Within G0W0+BSE, RbSc₂Cl₇ (space group Cmmm, #65) ((001) biaxial strain, ε = +3%) is found to have an Eb (lowest direct exciton) of 0.977 eV and a refractive index at λ = 589 nm from the Bethe–Salpeter equation of 1.851.
KCN (space group Pnma, #62) was studied in G0W0+BSE, where its Eb (lowest direct exciton) equals 4.213 eV, its spectral position of the lowest-energy bright exciton equals 5.357 eV and its refractive index at λ = 589 nm from the Bethe–Salpeter equation equals 1.304. When KCN (Fm-3m) is measured, the refractive index is 1.41 (single crystal, at 589 nm, 298 K).
Within HSE06+BSE, Li₂ScBS₄ (space group I4̄, #82) is found to have an Eb (lowest direct exciton) of 0.746 eV, a spectral position of the lowest-energy bright exciton of 3.101 eV and a refractive index at λ = 589 nm from the Bethe–Salpeter equation of 2.428.
GeS₂ (space group P3₁21, #152) ((0001) biaxial strain, ε = +0.75%) was studied in HSE06+BSE, where its Eb (lowest direct exciton) equals 0.378 eV, its spectral position of the lowest-energy bright exciton equals 2.670 eV and its refractive index at λ = 589 nm from the Bethe–Salpeter equation equals 2.803. Experiment gives unstrained GeS2 (amorphous) a refractive index of 2.1635 (at 532 nm).
wurtzite BeS ((0001) biaxial strain, ε = -1%) was studied in HSE06+BSE, where its Eb (lowest direct exciton) equals 0.459 eV, its spectral position of the lowest-energy bright exciton equals 5.909 eV and its refractive index at λ = 589 nm from the Bethe–Salpeter equation equals 2.492.
RbClF2 (space group C2/m) was studied in HSE06+BSE, where its Eb (lowest direct exciton) equals 4.910 eV.
Within HSE06+BSE, LuSi2TaO8 (space group I-4m2) (remark: doubtful) is found to have an Eb (lowest direct exciton) of 0.898 eV, a spectral position of the lowest-energy bright exciton of 4.451 eV and a refractive index at λ = 589 nm from the Bethe–Salpeter equation of 2.062.
Within HSE06+BSE, Ba₃SiS₄O (space group R3m, #160) is found to have an Eb (lowest direct exciton) of 0.515 eV and a refractive index at λ = 589 nm from the Bethe–Salpeter equation of 2.371.
Within HSE06+BSE, MgB₂GeO₆ (space group R3̄, #148) (under biaxial strain of +4.5% in the (112̄0) plane, other dimensions fixed) is found to have an Eb (lowest direct exciton) of 0.703 eV, a spectral position of the lowest-energy bright exciton of 5.208 eV and a refractive index at λ = 589 nm from the Bethe–Salpeter equation of 1.856.
NaAuF₆ (space group R3̄, #148) was studied in HSE06+BSE, where its Eb (lowest direct exciton) equals 3.869 eV and its spectral position of the lowest-energy bright exciton equals 3.376 eV.
Within HSE06+BSE, Mg₂SiO₄ (space group I4̄2d, #122) is found to have an Eb (lowest direct exciton) of 0.784 eV, a spectral position of the lowest-energy bright exciton of 5.655 eV and a refractive index at λ = 589 nm from the Bethe–Salpeter equation of 1.714. Experimentally, Mg2SiO4 (olivine) has a refractive index of 1.651 (at 589 nm, mean index).
Within HSE06+BSE, β-Lu₂Si₂O₇ (remark: doubtful) is found to have an Eb (lowest direct exciton) of 1.041 eV, a spectral position of the lowest-energy bright exciton of 5.511 eV and a refractive index at λ = 589 nm from the Bethe–Salpeter equation of 1.782. As measured, Lu2Si2O7 (C2/m) has a refractive index of 1.74 (Ce-doped).
Sc₃InO₆ (space group R3̄, #148) was studied in HSE06+BSE, where its Eb (lowest direct exciton) equals 0.545 eV, its spectral position of the lowest-energy bright exciton equals 5.294 eV and its refractive index at λ = 589 nm from the Bethe–Salpeter equation equals 2.113.
Within G0W0+BSE, MgTiF₆ (space group Fm3̄m, #225) is found to have an Eb (lowest direct exciton) of 3.599 eV, a spectral position of the lowest-energy bright exciton of 6.726 eV and a refractive index at λ = 589 nm from the Bethe–Salpeter equation of 1.474.
Within HSE06+BSE, HgHfF₆ (space group R3̄, #148) is found to have an Eb (lowest direct exciton) of 3.146 eV, a spectral position of the lowest-energy bright exciton of 5.111 eV and a refractive index at λ = 589 nm from the Bethe–Salpeter equation of 1.533.
CsYHgF₆ (space group P312, #149) (uniaxial strain ∥ [0001]: -1%) was studied in HSE06+BSE, where its Eb (lowest direct exciton) equals 2.268 eV, its spectral position of the lowest-energy bright exciton equals 3.836 eV and its refractive index at λ = 589 nm from the Bethe–Salpeter equation equals 1.549.